Computed values

hexagonal TiPtSi (P63mc), lattice fixed to that of TiCoSi
functional: r²SCAN
ρ_ph(300 K) in the ab plane: 32.12 μΩ-cm
phonon resistivity ρ_ph parallel to c at T = 300 K: 53.27 μΩ-cm
total EPC strength λ: 0.302
mean free path l_e of conduction electrons at 300 K: 10.07 nm

hexagonal ZrRu6P4 (P-6m2)
functional: r²SCAN
ρ_ph(300 K) in the ab plane: 111.0 μΩ-cm
phonon resistivity ρ_ph parallel to c at T = 300 K: 31.55 μΩ-cm
total EPC strength λ: 0.522
mean free path l_e of conduction electrons at 300 K: 4.497 nm